DFT results

rev-vdW-DF2 run on bare Cu(111), ordered monolayer of the carboxylic acid C9H18O2 (R-COOH → RCOO* + ½ H2, R = octyl), 4.55 molecules per nm², 1 per cell (remark: this kind of calculation missed its lab check) finished: monolayer height, measured from the uncoated surface's highest atom to the molecules' highest atom with H omitted = 11.1 Å